DFT results

In2SeBr2Cl2 (Fmmm)
functional: PBEsol
remark: doubtful
direction-averaged optical dielectric constant: 5.570
n_∞ (orientational average): 2.360

Hg3S2Te (P3m1)
functional: r2SCAN
remark: without LO-TO splitting
highest Γ-point phonon frequency: 269 cm^-1

Li6As2O6SeS (R3)
functional: r2SCAN
V/N: 14.5 Å^3/atom

ZrTaNbSi6 (P2)
functional: PBEsol
V/N: 14.9 Å^3/atom

magnesium aluminium oxide spinel, -2% isotropic strain within the (110) plane
functional: r2SCAN
theoretical electronic band gap: 6.34 eV

Ni4ZrHf2Sb4 (I-42m)
functional: r2SCAN+rVV10
formation energy from the elements: -0.69 eV atom⁻¹

Pt2FeSb (I4/mmm)
functional: PBEsol
formation energy from the elements: -0.07 eV atom⁻¹

In4HgSeTe2 (P2/m)
functional: r2SCAN
formation energy from the elements: -0.34 eV atom⁻¹

Al3N2P (I-4m2)
functional: HSE06
theoretical electronic band gap: 0.91 eV

Pd3W2Nb (P4/mmm)
functional: vdW-DF3-opt2
electronic density of states near the Fermi level (within about 0.2 eV): 0.680 states/eV per atom

rock salt scandium monoselenide, +0.75% isotropic strain within the (110) plane
functional: r2SCAN
remark: without LO-TO splitting
highest Γ-point phonon frequency: 237 cm^-1

ordered ZnGe0.5Si0.5P2 (I-4)
functional: SevenNet-l3i5 (machine-learned potential)
bulk modulus: 73 GPa

W2TiSe4Te2 (P3m1)
functional: PBEsol+SOC
electronic density of states near the Fermi level (within about 0.2 eV): 0.399 states/eV per atom

Al5AgTi (P4/mmm)
functional: LDA
remark: doubtful: it includes the strain energy of another functional's geometry
formation energy from the elements: -0.15 eV atom⁻¹

Cr3Rb3Se5S (Cm)
functional: MACE-MPA-0 (machine-learned potential)
formation energy from the elements: -0.80 eV atom⁻¹

InB4P5 (Imm2)
functional: GFN1-xTB (tight binding)
remark: doubtful: it relaxed to a cell whose proportions differ from the given one's by over 8%
lowest ω_opt(Γ) (< 0 if imaginary): -119.3 cm^-1